Simulation summary

[r2SCAN] Ga₄AsTe₃ in Cmmm: formation enthalpy = -0.18 eV per atom
[r2SCAN] Co3NiCu2 in P4mm: formation enthalpy = 0.05 eV per atom
[LDA] NbSiSe in P4/nmm (remark: doubtful: it includes the strain energy of another functional's geometry): formation enthalpy = -0.73 eV per atom
[PET-MAD-S 1.6 (machine-learned potential)] SnCl₂F in I4/mmm: formation enthalpy = -1.55 eV per atom
[RPA@r²SCAN] NaIrS₂ in P3̄m1: formation enthalpy = -0.89 eV per atom
[PBEsol] Cu₄Cd₃GeBi₄ in P4̄3m: formation enthalpy = 0.10 eV per atom
[PBEsol] ordered In₀.₅Ga₀.₅Al₂NP₂ in Cm: formation enthalpy = -0.55 eV per atom
[r²SCAN-L] Ti4MoRu3 in P4/mmm: formation enthalpy = -0.60 eV per atom
[HSE06] CrCo₂ in Cmcm (remark: doubtful: a missing or small moment may come from starting with too little spin, or none): formation enthalpy = 1.04 eV per atom
[PET-OMat-S (machine-learned potential)] Nb8Mo in I4/mmm: formation enthalpy = -0.02 eV per atom
[PBEsol] La2Mn3ZnGe4 in P-4m2: formation enthalpy = -0.49 eV per atom
[HSE06] RhTeBr in P3m1 (remark: doubtful: it includes the strain energy of another functional's geometry): formation enthalpy = -0.69 eV per atom
[SevenNet-l3i5 (machine-learned potential)] Ca₄SbBr₅ in C2/m: formation enthalpy = -1.85 eV per atom
[PBEsol] NbCo₄Ru₅ in P4/mmm: formation enthalpy = 0.15 eV per atom
[vdW-DF2] CaRhFeP₂ in I4̄m2 (remark: doubtful: it relaxed to a cell whose proportions differ from the given one's by over 8%): formation enthalpy = -0.74 eV per atom
[vdW-DF-C09] Nb₅S₂ in I4/mmm: formation enthalpy = -0.72 eV per atom
[r²SCAN+rVV10] NiSn₄ in P3₁21: formation enthalpy = -0.01 eV per atom
[rev-vdW-DF2] Fe₅Pt₄Ni in P4/mmm (remark: doubtful: it includes the strain energy of another functional's geometry): formation enthalpy = -0.15 eV per atom
[r2SCAN] SrMnO₃ in R3̄c (remark: not the ground state): formation enthalpy = -2.58 eV per atom
[LDA] Cu₃AgGe₂S₄Se₂ in P1 (remark: doubtful: it includes the strain energy of another functional's geometry): formation enthalpy = -0.28 eV per atom
[LDA] WAu5 in P-62m (remark: doubtful: it includes the strain energy of another functional's geometry): formation enthalpy = 0.28 eV per atom
[PET-OMat-S (machine-learned potential)] ordered In₀.₆Al₀.₄P₀.₆As₀.₄ in Cm: formation enthalpy = -0.35 eV per atom
[vdW-DF-cx] HfAu₅ in Cmmm (remark: doubtful: it includes the strain energy of another functional's geometry): formation enthalpy = -0.28 eV per atom
[PBEsol] Hf5In in Cmmm: formation enthalpy = -0.11 eV per atom
[HSE06] TaMnSe₅ in P2₁/m (remark: not the ground state; doubtful: it includes the strain energy of another functional's geometry): formation enthalpy = -0.67 eV per atom
[PBEsol] Mg₂CoCuN₂ in Pmmm (remark: doubtful: two programs disagree under PBEsol): formation enthalpy = -0.33 eV per atom
[AM05] RbLiCrO4 in P63: formation enthalpy = -2.10 eV per atom
[MACE-MPA-0 (machine-learned potential)] YNbSe₄ in C2/c: formation enthalpy = -1.06 eV per atom
[r2SCAN] ordered Ba₀.₅Ca₀.₅TiO₃ in P4/mmm: formation enthalpy = -3.43 eV per atom
[PET-MAD-S 1.6 (machine-learned potential)] In4N3P in Cm: formation enthalpy = -0.07 eV per atom
[BEEF-vdW] InGa₆As₄Sb₃ in Cm (remark: doubtful: it includes the strain energy of another functional's geometry): formation enthalpy = -0.21 eV per atom
[rev-vdW-DF2] Pb₃Zn₂S₅ in R3m: formation enthalpy = -0.67 eV per atom